Simulation summary

When an O atom occupying a N lattice site in HfMoN2 (P-6m2, no. 187) (1-in-18 replacement) is calculated with DFT (PBEsol), the substitution energy is -0.73 eV.
We ran HSE06@PBE on a 2D slab of Sb4S3Te3 (C2/m, no. 12) (2-layer-thick film) and found that its theoretical direct band gap is 0.642 eV.
When a neutral Ti vacancy in HfTiO4 (Pc) (24-atom cell) is calculated with AM05, the net magnetic moment of the simulation cell (spin only) is 4 μB and the maximum atom-resolved spin moment is 0.827 μB.
When a (11-20)-oriented surface of RuCo3Ni2 (P3m1, no. 156) (thickness t = 7.6 Å) is calculated with DFT (PBEsol), the mean nearest-neighbor separation is 2.381 Å, the vertical distance between the film's topmost and bottommost nuclei is 6.455 Å and the shortest interatomic contact is 2.344 Å.